Calculated properties

hydroxyl-covered β-Ga2O3(010) slab with 5.8 terminal and 5.8 bridging OH per nm² of surface, Ga atom (in C2H6Ga; bonded to 2 C, and to 2 O of the surface) of the adsorbed product of the step O-H* + GaMe3 → O-GaMe2* + CH4, adsorbed at an areal density of 0.73/nm²
functional: r2SCAN ΔSCF on r2SCAN+rVV10 geometries
remark: not checked against measurements; the product may have lower forms
Ga 2p3/2 core-level shift (CLS) from gallium coordinated to 3 C in an isolated GaMe3 molecule: -0.94 eV
initial-state part of the Ga 2p3/2 shift (relative to Ga bonded to 3 C in gaseous GaMe3): 0.02 eV
final-state (screening) part of the Ga 2p3/2 shift (relative to Ga bonded to 3 C in gaseous GaMe3): -0.96 eV

gaseous triisopropylgallium (Ga(iPr)3), Ga atom (bonded to 3 C), single molecule in vacuum
functional: PBEsol ΔSCF on r2SCAN+rVV10 geometries
remark: its lab check passed, but lacked some of these elements
Ga 2p3/2 core-level shift (CLS) from gallium coordinated to 3 C in an isolated GaMe3 molecule: -0.64 eV

GaN(10-10), with one F on each top Ga and one H on each top N, surface Ga atom (bonded to F and 3 N; 1.6 Å below the surface's top heavy atom; one of 6 alike)
functional: r2SCAN ΔSCF on r2SCAN+rVV10 geometries
remark: its lab check passed, but had no case like this
Ga 2p3/2 chemical shift referenced to the substrate's own Ga 2p3/2 line: 0.23 eV
Ga 2p3/2 BE shift from the substrate line (initial-state part only): -0.34 eV
final-state (screening) contribution to the Ga 2p3/2 binding energy shift from the substrate line: 0.57 eV

clean amorphous InGaZnO4 surface, surface Ga atom (bonded to 4 O, and to Cl of the adsorbate; 1.9 Å below the adsorbate-free surface's top heavy atom) beside intact adsorbed BCl3, adsorbed at an areal density of 0.86/nm²
functional: HSE06 ΔSCF on r2SCAN+rVV10 geometries
remark: its lab check passed, but had no case like this; one small patch, and a learned potential made the glass; partly dissociated, with a bond stretched by over 18%; at best metastable, as a reacted form is lower
Ga 2p3/2 chemical shift referenced to the substrate's own Ga 2p3/2 line: 0.64 eV

bare W(110), Ga atom (in C4H10Ga; bonded to 2 C, and to 4 W of the surface) of reacted GaEt3 (split into C4H10Ga (on W) and C2H5 (on W)), coverage 0.88 per nm²
functional: RPBE ΔSCF on r2SCAN+rVV10 geometries
remark: not checked against measurements; other products may be lower
core-level Ga 2p3/2 binding-energy shift (relative to Ga bonded to 3 C in gaseous GaEt3, after adding the adsorbate-free surface's work function): -1.84 eV

clean Si(100)-p(2×2) with buckled dimers, Ga atom (in C2H6Ga; bonded to 2 C, and to Si of the surface) of reacted GaMe3 (split into C2H6Ga (on Si) and CH3 (on Si)), adsorbed at an areal density of 0.85/nm²
functional: r2SCAN ΔSCF on r2SCAN+rVV10 geometries
remark: not checked against measurements; other products may be lower
Ga 2p3/2 core-level shift (CLS) from gallium coordinated to 3 C in an isolated GaMe3 molecule: -1.04 eV
initial-state part of the Ga 2p3/2 shift (relative to Ga bonded to 3 C in gaseous GaMe3): 1.30 eV
final-state (screening) part of the Ga 2p3/2 shift (relative to Ga bonded to 3 C in gaseous GaMe3): -2.34 eV

bare GaAs (110) substrate, surface Ga atom (bonded to 3 As, and to O of the adsorbate; 0.4 Å below the adsorbate-free surface's top heavy atom) beside intact adsorbed acetylacetone (enol), adsorbed at an areal density of 0.74/nm²
functional: PBEsol ΔSCF on r2SCAN+rVV10 geometries
remark: its lab check passed, but had no case like this
Ga 2p3/2 chemical shift referenced to the substrate's own Ga 2p3/2 line: 0.18 eV

bare GaP(110), surface Ga atom (bonded to 3 P; 0.6 Å below the surface's top heavy atom; one of 6 alike)
functional: HSE06 ΔSCF on r2SCAN+rVV10 geometries
Ga 2p3/2 chemical shift referenced to the substrate's own Ga 2p3/2 line: 0.34 eV

bare AlN (10-10) substrate, Ga atom (bonded to 3 C, and to N of the surface) of intact adsorbed GaMe3, adsorbed at an areal density of 1.08/nm²
functional: HSE06 ΔSCF on r2SCAN+rVV10 geometries
remark: not checked against measurements; partly dissociated, with a bond stretched by over 18%; at best metastable, as a reacted form is lower
Ga 2p3/2 core-level shift (CLS) from gallium coordinated to 3 C in an isolated GaMe3 molecule: -1.27 eV

bare NiSi(010), in the setting Pnma, whose b is the shortest axis, Ga atom (bonded to 3 C, and to 2 Ni of the surface) of intact adsorbed GaEt3, coverage 0.89 per nm²
functional: PBEsol ΔSCF on r2SCAN+rVV10 geometries
remark: not checked against measurements; the thin slab distorts; the surface is metastable, as it has a lower form; partly dissociated, with a bond stretched by over 18%; at best metastable, as a reacted form is lower
core-level Ga 2p3/2 binding-energy shift (relative to Ga bonded to 3 C in gaseous GaEt3, after adding the adsorbate-free surface's work function): -1.80 eV

Ru(0001) surface with a 1/4 ML p(2×2) oxygen adlayer in hcp hollow sites, Ga atom (in CH3Ga; bonded to C, and to 3 Ru of the surface) of reacted GaMe3 (split into CH3Ga (on Ru) and 2 × CH3 (on Ru)), adsorbed at an areal density of 0.99/nm²
functional: r2SCAN ΔSCF on r2SCAN+rVV10 geometries
remark: not checked against measurements; other products may be lower
core-level Ga 2p3/2 binding-energy shift (relative to Ga bonded to 3 C in gaseous GaMe3, after adding the adsorbate-free surface's work function): -1.73 eV
initial-state part of the Ga 2p3/2 shift (relative to Ga bonded to 3 C in gaseous GaMe3, after adding the adsorbate-free surface's work function): 1.66 eV
final-state (screening) part of the Ga 2p3/2 shift (relative to Ga bonded to 3 C in gaseous GaMe3, after adding the adsorbate-free surface's work function): -3.39 eV

(101)-oriented α-cristobalite SiO2 with a single-silanol surface concentration of 4.9 × 10¹⁴ cm⁻², Ga atom (in C2H6GaO; bonded to O and C, and to 2 O of the surface) of the adsorbed product of the step O-GaEt2* + H2O → O-GaEt(OH)* + C2H6 (earlier: GaEt3 binds at O-H and loses Et as C2H6), adsorbed at an areal density of 0.61/nm²
functional: r2SCAN ΔSCF on r2SCAN+rVV10 geometries
remark: not checked against measurements; the product may have lower forms
core-level Ga 2p3/2 binding-energy shift (relative to Ga bonded to 3 C in gaseous GaEt3): 0.75 eV
initial-state part of the Ga 2p3/2 shift (relative to Ga bonded to 3 C in gaseous GaEt3): 0.77 eV
final-state (screening) part of the Ga 2p3/2 shift (relative to Ga bonded to 3 C in gaseous GaEt3): -0.02 eV

pristine C54 TiSi2(001), Ga atom (bonded to 3 C, and to Si and Ti of the surface) of intact adsorbed GaEt3, adsorbed at an areal density of 0.64/nm²
functional: PBEsol ΔSCF on r2SCAN+rVV10 geometries
remark: not checked against measurements; the thin slab distorts; the surface is metastable, as it has a lower form; at best metastable, as a reacted form is lower
core-level Ga 2p3/2 binding-energy shift (relative to Ga bonded to 3 C in gaseous GaEt3, after adding the adsorbate-free surface's work function): -2.75 eV

OH-terminated m-HfO2(-111) (terminal OH: 2.3 nm⁻², bridging OH: 2.3 nm⁻²), Ga atom (bonded to 3 C, and to O of the surface) of intact adsorbed GaMe3, adsorbed at an areal density of 0.76/nm²
functional: HSE06 ΔSCF on r2SCAN+rVV10 geometries
remark: not checked against measurements
Ga 2p3/2 core-level shift (CLS) from gallium coordinated to 3 C in an isolated GaMe3 molecule: -1.88 eV

clean α-Al2O3(0001), Ga atom (in CH3Ga; bonded to C, and to 3 O of the surface) of reacted GaMe3 (split into CH3Ga (on O) and 2 × CH3 (on Al)), adsorbed at an areal density of 0.73/nm²
functional: r2SCAN ΔSCF on r2SCAN+rVV10 geometries
remark: not checked against measurements; other products may be lower
Ga 2p3/2 core-level shift (CLS) from gallium coordinated to 3 C in an isolated GaMe3 molecule: -0.24 eV
initial-state part of the Ga 2p3/2 shift (relative to Ga bonded to 3 C in gaseous GaMe3): 0.54 eV
final-state (screening) part of the Ga 2p3/2 shift (relative to Ga bonded to 3 C in gaseous GaMe3): -0.78 eV

gaseous triethylgallium (GaEt3), Ga atom (bonded to 3 C), single molecule in vacuum
functional: HSE06 ΔSCF on r2SCAN+rVV10 geometries
remark: its lab check passed, but lacked some of these elements
Ga 2p3/2 core-level shift (CLS) from gallium coordinated to 3 C in an isolated GaMe3 molecule: -0.39 eV